[rev-vdW-DF2] reaction Ir(cod)(Cp)* → Ir(Cp)* + cod* on Ir(211) precovered with 5.5 H per nm², 1.82 nm² cell, cod: 1,5-cyclooctadiene (remark: this method missed its lab check on clean surfaces' barriers; the barrier may be far too high, as the path may not begin at the reactant's lowest pose; DFT didn't follow the whole path): transition-state level on the energy profile, with the gas-phase reactant as zero = -0.63 eV